When the adsorbed product of the step Ta-O-H* + Hf(NMe2)4 → Ta-O-Hf(NMe2)3* + HNMe2 (earlier: TaCl5 binds at O-H and loses Cl as HCl, then H2O replaces the grafted group's Cl with OH, releasing HCl (four times)) on α-cristobalite SiO₂ (101) with silanol number αOH = 4.9 nm⁻² (single silanols) (at a coverage of 0.61/nm²) is calculated with r2SCAN on r2SCAN+rVV10 geometries (remark: the product may have lower forms), the shift of the vacuum level by the adsorbate (relative to the adsorbate-free surface) is -0.55 eV.